First-principles data

Compound, Case, Method, Remark, Quadrupole coupling C_Q of ¹⁷O [MHz]
low-density a-InGaZnO4 (ρ = 5.53 g/cm³), "O atom (bonded to 3 In; 3.23 Å from the defect) at an O vacancy holding one H (charge +1; as H on metal; the missing O was bonded to 2 In and 1 Ga; nearest metals Ga at 2.0 Å, In at 2.1 Å, In at 2.7 Å, Ga at 3.0 Å and Zn at 3.3 Å)", HSE06 on r2SCAN geometries, such values missed their lab check; a learned potential made the glass, 3.17